formula & system & method & remark & core-level Ga 2p binding-energy shift (relative to its element's mean in the defect-free film) [eV] \\
\hline
InGaZnO$_4$ in the amorphous phase & Ga atom (with a share of the trapped electrons; neighbours O at 1.84, 1.91 and 1.91 Å; nearest metal In at 2.64 Å; 1.71 Å from the defect) at an O vacancy holding one H (charge -1; as H on metal; the missing O was bonded to 1 In, 1 Ga and 1 Zn; nearest metals In at 1.6 Å, Ga at 1.7 Å, Zn at 2.5 Å, Zn at 2.7 Å and Ga at 3.7 Å) & LAK ΔSCF on r2SCAN geometries & not checked against measurements; a learned potential made the glass; metals trap two of the electrons, and in HSE06 such forms are almost never as stable as charge +1; without the cell's charged background, about 0.2 eV higher per unit of positive charge & -0.16 \\